Calculated properties

SnRh2Ba2 (110) surface [C2/c]
functional: r2SCAN+rVV10
workfunction: 2.16 eV

ZnHf (310) surface [Pm-3m]
functional: r2SCAN+rVV10
workfunction: 4.04 eV

Co2HfSi2 (103) surface [I4/mmm], spin-unpolarized
functional: r2SCAN
workfunction: 4.55 eV

VTa2C3 (10-1) surface [C2/m]
functional: r2SCAN
workfunction: 3.76 eV

Ir3Ti4 (107) surface [I4/mmm]
functional: r2SCAN
workfunction: 4.28 eV

Ir8Ta (411) surface [I4/mmm]
functional: r2SCAN
workfunction: 5.09 eV

Co2B [I4/mcm], (001) surface
functional: r2SCAN
workfunction: 5.15 eV

V3Nb2Si4 (11-1) surface [P2_1/c]
functional: r2SCAN
workfunction: 4.65 eV